First-principles data

TiNbSe4 (P-6m2) by SevenNet-0 (machine-learned potential) (remark: doubtful: it includes the strain energy of another functional's geometry) -> ΔHf -1.0 eV per atom
BiSbTe3 (C2/m, #12) by MACE-MPA-0 (machine-learned potential) (remark: doubtful: it includes the strain energy of another functional's geometry) -> ΔHf -0.1 eV per atom
MgO2Zn (P-4m2, #115) by DFT-LDA (remark: doubtful: it includes the strain energy of another functional's geometry) -> ΔHf -2.3 eV per atom
C2Ni13Y3 (P6/mmm, #191) by DFT (PBE) -> ΔHf -0.3 eV per atom